clean Cu(111), Hf(NO3)4 adsorbed on a full inhibitor layer of butanethiol (bound by BuSH → C4H9S* + ½ H2; 6.1 per nm²), less one molecule per cell,, 1.48 nm² surface unit cell, gas-phase pressure of 10 Pa by transition-state theory on r²SCAN+rVV10 (remark: not checked against measurements; the adsorbed precursor is ionized, so this holds only at about one per cell; with estimated vibrations) => log10 θeq of the intact molecule at 250 °C, neglecting reactions -5.3